First-principles data

MoO<sub>2</sub>F<sub>2</sub> + BCl<sub>3</sub> → MoO<sub>2</sub>ClF + BCl<sub>2</sub>F ligand-exchange transition state in the gas phase, via the spin-singlet route by ωB97X-D3(BJ) → Mo-F distance (breaking bond) 1.94 Å, Mo-F Mayer bond order (breaking bond) 0.56, B-Cl distance (breaking bond) 1.83 Å, B-Cl Mayer bond order (breaking bond) 1.02, Mo-Cl distance (forming bond) 2.80 Å, Mo-Cl Mayer bond order (forming bond) 0.34
the gas-phase ligand exchange MoOF4 + SiCl4 → MoOClF3 + SiCl3F by ωB97X-D3(BJ) → Mo-F distance (reacting bond in the first reactant) 1.84 Å, Mo-F Mayer bond order (reacting bond in the first reactant) 0.90, Hirshfeld charge on the Mo in the first reactant 1.13 e, Si-Cl distance (reacting bond in the second reactant) 2.02 Å, Si-Cl Mayer bond order (reacting bond in the second reactant) 1.25, Hirshfeld charge on the Si in the second reactant 0.34 e